Calculated properties

shorted parallel-plate capacitor made of (0001)-oriented WZ Al0.67Sc0.33N and (111)-oriented, tantalum-terminated TaC electrodes, idealized single-domain stack with sharp interfaces, film of 8 cation planes with minority cations ordered in zigzag chains, its in-plane lattice imposed on TaC (NaCl prototype) / r2SCAN+rVV10 (remark: this method missed its lab check; carriers spilled into the film in r2SCAN+rVV10, so barriers and fields reflect a pinned band edge, not the interface; includes any change in the interface's bonding) / electron barrier change ΔΦn upon polarization switching (away from the electrode minus toward it) 1.23 eV / change in electron barrier height on polarisation reversal (away from the electrode minus towards it, rescaled to a thick film) 1.41 eV / eff. screening length 0.059 Å
the aqueous cleavage of the Ge-O bond of Ge(OH)3-OGe(OH)3 (a cluster model of GeO2) by HF2⁻ with NH4⁺, 3 further explicit waters, etchant at 1 mol/L, its parts already together, associative path / PBE0-D3(BJ)/SMD//B3LYP-D4 (remark: this method missed its lab check; the change with temperature is unreliable) / log10 of the Eyring rate constant per bond (s⁻¹) at 80 °C and 1 M preassociated etchant 7.7
4H-SiC (space group P63mc), interstitial B, 4H polytype, charge +2, spin 1/2, about C3v symmetry, nucleus: Si with 4 C at 1.87 to 2.02 Å, 3.67 Å from the atom with the most spin, mean of 3 alike / DD-PBE0 on HSE06 geometries (remark: the isotropic part lacks core polarization) / ²⁹Si Fermi contact term -22.7 MHz / anisotropic HF interaction constant b for ²⁹Si (defined by A∥ = a + 2b) -2.47 MHz
amorphous phase of In-Ga-Zn-O with 3:1:1 cation stoichiometry, O atom (of a hydroxyl; neighbours Zn at 1.99 Å (which has 4 O), In at 2.13 Å (5 O), Zn at 2.41 Å (5 O); H at 1.000 Å; 1.0 Å from the defect) at interstitial H (charge +1; as a hydroxyl; nearest metals Zn at 2.4 Å, Zn at 2.4 Å, In at 2.6 Å, Zn at 2.8 Å and Zn at 2.9 Å) / r2SCAN ΔSCF (remark: a learned potential made the glass; without the cell's charged background, about 0.2 eV higher per unit of positive charge) / O 1s core-level shift (CLS) from the mean O binding energy in the pristine film 1.35 eV
ZrO2 in the polar orthorhombic Pca2_1 structure with Al replacing 6.25% of the cations and O vacancies on 1.56% (compensating) and 3.12% (uncompensated) of the O sites, stress-free, one Zr30Al2O61 SQS, homogeneous ferroelectric reversal, oxygen shifting across the cation planes via the Pbcm phase / HSE06 on r2SCAN+rVV10 geometries / calculated energy band gap (at the transition state) 1.90 eV
the gas-phase dissociation TeHF → TeH + F / r2SCAN-D4//ωB97X-D3(BJ) (remark: not checked against measurements) / bond strength (BDE, 0 K) 3.36 eV
monoclinic ZrO2, space group P21/c, doped with magnesium (3.12% of cation sites) and containing 1.56% compensating oxygen vacancies, in-plane lattice fixed to the polar phase's (111) plane at +3% biaxial strain, most stable orientation of this phase, one Zr31MgO63 special quasirandom structure / r2SCAN meta-GGA (remark: not checked against measurements) / mean static k value at fixed strain 21.4 / out-of-plane static dielectric constant (constant strain, long axis ~55° and twofold axis ~55° from the film normal, normal inside the obtuse angle) 21.1 / mean electronic dielectric constant 4.89 / lowest principal static dielectric constant at constant strain 17.7 / intermediate principal static dielectric constant at constant strain 22.1 / largest principal static dielectric constant at fixed strain 24.4
AlMe2Cl adsorbed on bare InP(110), coverage 0.68 per nm², intact / r2SCAN+rVV10 / slab deformation energy 0.29 eV / ΔE_def of the adsorbate 0.78 eV / adsorbate-slab interaction energy, excluding deformation energies -2.94 eV / nonlocal correlation contribution to the adsorption energy (dispersion) -0.35 eV
pristine NiSi(010) in the Pnma setting with b as the smallest lattice parameter, O atom (bonded to H and C, and to Ni of the surface) of intact adsorbed EtCOOH, at a coverage of 0.89/nm² / RPBE ΔSCF on r2SCAN+rVV10 geometries (remark: not checked against measurements; the thin slab distorts; the surface is metastable, as it has a lower form; at best metastable, as a reacted form is lower; a bond of the surface opens) / core-level O 1s binding-energy shift (relative to O bonded to H and C in gaseous EtCOOH, after adding the adsorbate-free surface's work function) -3.01 eV
one Ar atom on free-standing graphene with a divacancy whose 4 rim atoms are replaced by O / HSE06-D3(BJ) on r2SCAN+rVV10 geometries (remark: r2SCAN+rVV10 missed its lab check on the few such cases measured) / E_ads (physisorption, negative = bound) -0.105 eV
amorphous ternary oxide containing indium and zinc in a mole ratio of 1 to 2, Zn atom (bonded to 3 O; to 4 O without the defect; 1.90 Å from the defect) at an O vacancy (charge 0; the missing O was bonded to 2 In and 2 Zn; nearest metals In at 1.5 Å, Zn at 1.9 Å, In at 2.6 Å, Zn at 3.0 Å and Zn at 3.0 Å) / r2SCAN meta-GGA (remark: not checked against measurements; a learned potential made the glass; with the core hole its sign may differ) / initial-state Zn 1s core-level shift (CLS) from the mean Zn binding energy in the defect-free film 0.80 eV / defect-induced initial-state shift in the Zn 1s binding energy of the same atom 0.51 eV
Mo(NH)(PF3)3(ad) → MoN(PF3)3(ad) + H(ad) on β-Mo2N(001) (Mo/N-terminated) / harmonic transition-state theory on r2SCAN+rVV10//rev-vdW-DF2 (remark: the same calculation in rev-vdW-DF2 missed its lab check on barriers; the program warned about an electronic state) / log10 of the reverse rate coefficient in s⁻¹ per surface site at 300 °C, for unit coverages of the reacting species 5.4
gaseous RhCp(N2), name: (cyclopentadienyl)(dinitrogen)rhodium / ωB97X-D3(BJ) (remark: a ground state's spin is unsure) / net Hirshfeld charge on the Rh atom 0.19 e / Hirshfeld charge of the cyclopentadienyl ligand -0.18 e / Hirshfeld charge on the dinitrogen ligand -0.02 e / net Hirshfeld spin population at the Rh site 1.50 / total Hirshfeld spin population of the C5H5 fragment 0.40 / Hirshfeld spin population on the dinitrogen ligand 0.11
gas-phase ion-pair formation e⁻ + RuCp(allyl)(CO) → Ru(allyl)(CO)⁺ + Cp⁻ + e⁻ / PBE0-D3(BJ)//ωB97X-D3(BJ) (remark: not checked against measurements) / thermodynamic threshold energy at 0 K 9.48 eV
monoclinic hafnium dioxide, Cr_Hf, total magnetic moment 1 μB for q = +1 and 2 μB for q = 0 / HISS (remark: such values missed their lab check) / emission bandwidth at 0 K for electron capture by a center of charge +1 0.58 eV
wurtzite AlN with Ca on 4.17% of the cation sites and Hf on 4.17% of the cation sites, stress-free, one quasi-random Al44Ca2Hf2N48 cell, uniform polarization reversal through the layered hexagonal structure / DFT-LDA (remark: not checked against measurements) / polarisation switching barrier 166.2 meV per formula unit / end-point energy difference of the switching path (final minus initial) at fixed dopant arrangement 6.5 meV per formula unit / half of the polarisation reversal 2P_s along the c-axis 129.5 μC cm⁻²
amorphous phase of In-Ga-Zn-O with 3:2:1 cation stoichiometry, In atom (neighbours O at 2.16, 2.17, 2.18, 2.20, 2.22 and 2.31 Å; nearest metal Zn at 3.20 Å; 4.37 Å from the defect) at an O vacancy (charge +1; the missing O was bonded to 2 In and 1 Ga; nearest metals In at 1.8 Å, In at 2.1 Å, Ga at 2.3 Å, In at 3.0 Å and Ga at 3.4 Å) / LAK on r2SCAN geometries (remark: a learned potential made the glass; it may ionize in a larger cell; this form is never the stable one in HSE06) / l = 0 component of the spin population in the atom's PAW augmentation sphere 0.002 electrons / α minus β p-electron population in the atom's PAW sphere -0.001 electrons / nd↑ − nd↓ in the atom's PAW sphere 0.000 electrons
surface reaction (CH3)3CNH2_ads → CH3C(CH3)CH3_ads + NH2_ads at the N/Ti-terminated (100) surface of TiN / optB88-vdW//rev-vdW-DF2 (remark: the same calculation in rev-vdW-DF2 missed its lab check) / activation energy from the adsorbed reactant 1.68 eV / transition-state energy relative to the gas-phase reactant 0.49 eV
PF2O(a) → PFO(a) + F(a) on the Mo(110) facet / r2SCAN+rVV10//rev-vdW-DF2 (remark: not checked against measurements) / reaction energy E_rxn, non-interacting separate adsorbates -0.71 eV
amorphous Al2O3 surface with an OH density of 7.2 nm⁻², full inhibitor layer of butylsilane (bound by SiH3(nBu) + H* → SiC4H11* + H2), lateral cell area 1.11 nm², 2.7 molecules per square nanometre / rev-vdW-DF2//r2SCAN+rVV10 (remark: r2SCAN+rVV10 missed its lab check on layers' densities and losses; one patch of a glass that a learned potential made; sensitive to the site; the slab has a lower form) / mean reaction energy per molecule -1.34 eV / reaction energy for reinstating the most weakly bound molecule in the layer -1.13 eV
a-InGaZnO4 model prepared by cooling at 270 K/ps, O atom (bonded to 1 Ga and 3 Zn at 1.89 to 2.10 Å), quenched sample no. 8, free of defects / HSE06 on r2SCAN geometries (remark: such values missed their lab check; a learned potential made the glass) / ¹⁷O quadrupole coupling constant (C_Q) -1.61 MHz
amorphous ternary oxide containing gallium and zinc in a mole ratio of 2 to 1, Ga atom (bonded to 4 O; 2.17 Å from the defect) at an O vacancy (charge +2; the missing O was bonded to 3 Ga; nearest metals Ga at 2.2 Å, Ga at 2.2 Å, Ga at 2.8 Å, Ga at 3.3 Å and Zn at 3.4 Å) / r2SCAN meta-GGA (remark: not checked against measurements; a learned potential made the glass; includes a lasting rearrangement of the glass; without the cell's charged background, about 0.2 eV higher per unit of positive charge; with the core hole its sign may differ) / initial-state Ga 1s core-level shift (CLS) from the mean Ga binding energy in the defect-free film 0.93 eV / defect-induced initial-state shift in the Ga 1s binding energy of the same atom 0.17 eV
amorphous In-Ga oxide (In:Ga = 3:1), O atom (neighbours Ga at 1.88 Å (which has 4 O), In at 2.06 Å (6 O), In at 2.10 Å (5 O)), defect-free, quenched sample 4, 1 eV broadening, energy scale calibrated to ZnO's measured peak / r2SCAN with half a core hole (remark: not checked against measurements; a learned potential made the glass) / O K-edge XANES peak height (absolute cross section, peak 1 of 3) 1.07 Mb / O K-edge XANES peak height (absolute cross section, 2nd of 3 peaks) 1.01 Mb / O K-edge XANES intensity at the top of peak 3 of 3 (as a cross section) 0.47 Mb
the gas-phase dissociative ionization e⁻ + NbOBr2 → NbBr2 + O⁺ + 2 e⁻ / CCSD(T)//ωB97X-D3(BJ) (remark: not checked against measurements; some of this molecule's thresholds have a large triples correction) / thermodynamic threshold energy at 0 K 20.97 eV
gas-phase reaction Zn(NMe2)2 → Zn(NMe2) + NMe2 / a collision-limit estimate on PBE0-D3(BJ) (remark: not checked against measurements) / log10 of an upper bound on the high-pressure rate constant in s⁻¹ at 200 °C -10.0 / log10 of an upper bound on the high-pressure rate constant in s⁻¹ at 300 °C -4.7 / log10 of an upper bound on the high-pressure rate constant in s⁻¹ at 400 °C -0.9
reaction Rh(acac)(cod)* → Rh(cyclo[CH2CH2CHCHCH2CHCHCH])(acac)* + H* on Rh(111) precovered with 5.1 H per nm², 1.57 nm² cell, acac: acetylacetonate, cod: 1,5-cyclooctadiene / harmonic transition-state theory on r2SCAN+rVV10//rev-vdW-DF2 (remark: the same calculation in rev-vdW-DF2 missed its lab check on clean surfaces' barriers; any barrier to entering the layer is left out; the slab's lower magnetic state isn't used; may be too fast, as any rise to the separated fragments isn't counted) / log10 of the reactive sticking probability at 300 °C, assuming no blocking by the layer 0.0
Σ21 (541)[-111] symmetric tilt grain boundary in fcc Al / PBEsol + Landauer transport (remark: the same calculation in r2SCAN missed its lab check) / AR 0.322 fΩ m² / electron reflection coefficient R (mean) 32.0 % / area-normalised Landauer conductance, G/A 0.9921 ×10¹⁵ S/m²
TaCl5 adsorbed on Ru(0001) precovered with 1 ML H in fcc hollows, not dissociated, surface concentration 0.99E14 cm-2 / rev-vdW-DF2 (remark: not checked against measurements) / adsorbate binding energy Eb (more negative = stronger binding) -0.46 eV
clean RuAl(110), C atom (bonded to H and 2 C, and to Ru of the surface; one of 2 alike) of intact adsorbed CoCp2, at a coverage of 1.00/nm² / RPBE ΔSCF on r2SCAN+rVV10 geometries (remark: not checked against measurements; partly dissociated, with a bond stretched by over 18%; at best metastable, as a reacted form is lower) / ΔBE(C 1s) vs. C bonded to 4 H in gas-phase CH4, after adding the work function Φ of the adsorbate-free surface -2.30 eV
gas-phase silyl group transfer between TiF4 and SiH4 producing Ti(SiH3)F3 and HF / transition-state theory with Eckart tunneling on ωB97M-V//ωB97X-D3(BJ) (remark: not checked against measurements) / log10 per-collision reaction probability (HPL, 100 °C) -32.7 / log10 per-collision reaction probability (HPL, 200 °C) -26.4 / log10 per-collision reaction probability (HPL, 300 °C) -22.3 / log10 per-collision reaction probability (HPL, 400 °C) -19.3
oxygen vacancy near the SiO2/Si(001) interface, 0.0 Å into the Si from interface 1, total charge 0, reaction: Si-Si + H2 → Si-H + H-Si / HISS + transition-state theory with a kT/h prefactor (remark: one path at one site in one model; the products have a lower arrangement; not checked against measurements) / log10 of the ZPE-corrected reverse rate constant in s⁻¹ at 125 °C -9.5 / log10 of the ZPE-corrected reverse rate constant in s⁻¹ at 400 °C -0.1
(101) face of α-cristobalite (SiO2) bearing 4.9 single silanol groups per square nanometer, MoOCl4 adsorbed, 1.63 nm² supercell / transition-state theory on rev-vdW-DF2//r2SCAN+rVV10 (remark: not checked against measurements) / activation energy for molecular desorption from the Arrhenius equation at 250 °C 0.65 eV / log10(k_des/s⁻¹) for molecular desorption at 150 °C 9.6 / log10(k_des/s⁻¹) for molecular desorption at 250 °C 11.1 / log10(k_des/s⁻¹) for molecular desorption at 350 °C 12.1 / log10(k_des/s⁻¹) for molecular desorption at 450 °C 12.8